Simulation summary

formula; space group; case; theory; result
tetragonal Sc3Mn2Co4Sb5; P-4, #81; -; DFT-r2SCAN; atomic volume 19.2 A^3/atom
TlAg2AuS2; P-31m; -; DFT-HSE06; theoretical band gap 1.96 eV
Rb2SbBrCl4; I4mm; -; r2SCAN+rVV10; E_form -1.64 eV atom⁻¹
LiCdSb; F-43m; start: HSE06; GW (G₀W₀@HSE06); theoretical band gap 1.15 eV
Pd3Bi2; P-6m2; -; DFT-r2SCAN; E_form -0.18 eV atom⁻¹
triclinic Na4NiO4; P-1, #2; -; DFT-r2SCAN; E_form -1.35 eV atom⁻¹
orthorhombic YReMn; Imma, #74; -; DFT-r2SCAN; "density 9.99 g/cm^3; cohesive energy (E_coh) 5.09 eV atom⁻¹; electronic density of states at the Fermi level N(EF) 0.65 per eV per atom"
tetragonal CrPt6Ge; I-42m, #121; -; DFT-PBE; "density 17.52 g/cm^3; formation energy ΔEcp relative to the most competing phases 39 meV atom⁻¹; cohesive energy (E_coh) 5.38 eV atom⁻¹; electronic density of states at the Fermi level N(EF) 0.89 per eV per atom"